beta-Ga₂O₃, O–O complex (Oᵢ–Oᵢ), minimum-energy configuration at every charge state by r²SCAN (remark: not checked against measurements) -> lowest principal value of the elastic dipole tensor for q = +2, E_F = E_VBM (positive = expansive) 12.5 eV, intermediate principal component of the defect elastic dipole in charge state +2, Fermi energy at the valence-band maximum, positive for a defect that expands the host 17.7 eV, highest principal component of the elastic dipole tensor, P_max (charge state +2, Fermi level at the valence band maximum, positive for expansion of the host) 25.4 eV
bare Ru(0001), inhibitor layer of benzoic acid (bound by PhCOOH → C7H5O2* + ½ H2), 1.57 nm² cell by RPBE//r2SCAN+rVV10 (remark: r2SCAN+rVV10 missed its lab check on layers' densities and losses) -> coverage-dependent reaction energy per added molecule (0 to 0.6 molecules per nm²) -0.69 eV, coverage-dependent reaction energy per added molecule (0.6 to 1.3 molecules per nm²) -0.55 eV, coverage-dependent reaction energy per added molecule (1.3 to 1.9 molecules per nm²) -0.45 eV, coverage-dependent reaction energy per added molecule (1.9 to 2.5 molecules per nm²) 0.63 eV
perovskite NaTaO3, (001) film at +3% biaxial strain, space group Cc, pseudocubic axes a ≤ b, single domain at 0 K and fixed strain by r2SCAN+rVV10 with PBEsol's Born charges and ε∞ (remark: this method missed its lab check; the field probably drives it into or near another form; the cell is polar, so this may be a frozen ferroelectric's response; r2SCAN+rVV10 missed a lab check of how strain shifts anatase's soft mode; the soft mode is very sensitive to the pseudopotentials) -> electric-field-induced polarisation at 1 MV/cm along the softer of the two film-normal directions 7.07 μC/cm², stored energy density U (E = 1 MV/cm, out of plane, softer polarity) 3.46 J/cm³
the reaction Rh(acac)3* → Rh(CH3C(O)CHC(CH2)O)(acac)2* + H* on Rh(111) precovered with 0.6 acac per nm², 1.57 nm² cell, acac: acetylacetonate by harmonic transition-state theory on optB88-vdW//rev-vdW-DF2 (remark: the same calculation in rev-vdW-DF2 missed its lab check on clean surfaces' barriers; may be too fast, as any rise to the separated fragments isn't counted) -> lg(k_fwd/s⁻¹) at 200 °C 9.0, lg(k_fwd/s⁻¹) at 300 °C 9.7, lg(k_fwd/s⁻¹) at 400 °C 10.2
baddeleyite-type HfO₂, substitutional Sn on the Hf site, charge -1, spin 1/2, about C1 symmetry, nucleus: Sn with 6 O at 2.06 to 2.37 Å, part of the defect and with the most spin by PBEsol on HSE06 geometries (remark: this charge is never the stable one) -> atomic spin population (Voronoi partitioning) 0.356 electrons
Si–N scission reaction between F⁻ and a water-solvated silicon nitride cluster (Si(NH₂)₃-NHSiF₃), associative attack at 1 molar etchant, with 3 more water molecules included explicitly by ωB97M-V/SMD//B3LYP-D4 (remark: this method missed its lab check; ωB97M-V's Si-N barriers are far below those from measured etch rates) -> Gibbs free energy of activation ΔG‡ at 25 °C for the greatest climb from the reactants or any previously reached minimum 79.1 kJ/mol, log10 of the per-bond transition state theory rate in s⁻¹ at 25 °C in 1 M etchant -1.1, log k_2 (Eyring, per bond, k_2 in M⁻¹ s⁻¹, 25 °C, infinite dilution) -1.1
Zr₂Si in No. 140 by PBEsol + Boltzmann transport (remark: the same calculation in r2SCAN missed its lab check) -> phonon-limited electrical resistivity along a at 673 K 73.4 μΩ cm, phonon-limited electrical resistivity along c at 673 K 28.6 μΩ cm, direction-averaged phonon-limited resistivity at 673 K 48.2 μΩ cm
Al/F co-substituted polar orthorhombic Hf₀.₅Zr₀.₅O₂, Al at 3.12% of the cation sublattice and F at 1.56% of the anion sublattice, zero stress, one Zr₁₆Hf₁₅AlO₆₃F special quasirandom structure (SQS) by DFT-LDA (remark: not checked against measurements) -> Hill bulk modulus, B_H 224 GPa, isotropic aggregate shear modulus, (G_V + G_R)/2 111 GPa
one N atom replacing one O atom in a-InGaZnO₄ cooled at a rate of 3 K ps⁻¹, in place of an O atom that was bonded to Ga at 1.84 and 1.86 Å and In at 2.20 Å, Fermi level at the bottom of the conduction band, with 1/2 N₂ and 1/2 O₂ as references by HISS (remark: a learned potential made the glass; not checked against measurements, and a related check on crystals missed; one site in one model) -> ΔE_f (charge -1) 3.27 eV
wurtzite ZnO, substitutional Au on the Zn site, q = -1, Au relaxed off-site, no electron–phonon scattering, defect density 1e20 cm⁻³ by PBEsol (partly with r2SCAN force constants) + T-matrix and Boltzmann transport (remark: the same calculation in r2SCAN missed its lab check on dopants that give free carriers; the defect's scattering is probably a little low) -> κ_L (⊥ c, 300 K) 21.2 W/(m K), lattice thermal conductivity along the c axis at 300 K 25.6 W/(m K)
OH-terminated α-cristobalite SiO₂(101), 4.9 single SiOH/nm², reaction O-Sn(NMe2)3* + H2O → O-Sn(NMe2)2(OH)* + HNMe2 (co-reactant's ligand exchange; following O-H* + Sn(NMe2)4 → O-Sn(NMe2)3* + HNMe2; the grafted Sn is bonded to one O of the surface), A = 1.63 nm² per surface cell by r2SCAN+rVV10 -> transition-state interatomic distance of the Sn–O bond made in the reaction 2.49 Å, transition-state interatomic distance of the H–O bond made in the reaction 1.53 Å, transition-state interatomic distance of the H–N bond made in the reaction 1.30 Å, R(O-H) in the transition-state geometry, shorter of the two bonds broken 1.02 Å, transition-state interatomic distance of the O–H bond broken in the reaction, larger of two values 1.18 Å, R(Sn-N) in the transition-state geometry, bond broken 2.12 Å
amorphous In-Zn-O with In:Zn = 5:1, 13 O atoms (those within 4 Å of the defect) at an O vacancy (charge 0; the missing O was bonded to 3 In; nearest metals In at 1.9 Å, In at 2.5 Å, In at 2.5 Å, In at 3.1 Å and In at 3.3 Å) by r²SCAN (remark: not checked against measurements; a learned potential made the glass; it may ionize in a larger cell) -> average O 1s XPS binding-energy shift (initial-state approximation, referenced to the same atoms without the defect) 0.06 eV
antipolar orthorhombic (Pbca) ZrO₂ doped with 6.25 cat.% Gd, charge-compensated by oxygen vacancies on 1.56% of the O sites, film constrained in plane to the (111) net of the polar phase, biaxially strained by +1%, own lowest-energy orientation, alloy modeled by one Zr₃₀Gd₂O₆₃ SQS by r2SCAN+rVV10 -> volume per cation site 34.53 Å^3, (σ_xx + σ_yy)/2 with z along the plane normal, tensile positive 3.9 GPa
polar orthorhombic ZrO₂ (space group 29) with cation-site La at 6.25% and compensating O vacancies on 1.56% of the O sublattice, film orientation (111), 0% biaxial strain, Zr₃₀La₂O₆₃ simulation cell, one quasi-random structure by r²SCAN (remark: not checked against measurements) -> a-axis lattice parameter 5.313 Å, cell length b 5.100 Å, lattice parameter c 5.149 Å
NCHCHN on the Al/Ni-terminated (110) surface of NiAl by rev-vdW-DF2 -> nearest-neighbour N_ads–Al_surf distance 1.91 Å, nearest-neighbour N_ads–Ni_surf distance 2.03 Å, r(N–C) within the adsorbate 1.38 Å, r(C–H) within the adsorbate 1.09 Å, intramolecular C–C bond length of the adsorbed species 1.39 Å
Mo(CO)₆-treated amorphous Ta₂O₅ (4.7 OH/nm², Mo(CO)₅ adsorbed, CO released), H2 adsorbed, A = 1.27 nm² per cell by r2SCAN+rVV10 (remark: one patch of a glass that a learned potential made; the slab has a lower form) -> shortest H_mol···H_surf contact 2.21 Å, total Bader charge of the adsorbed molecule 0.00 e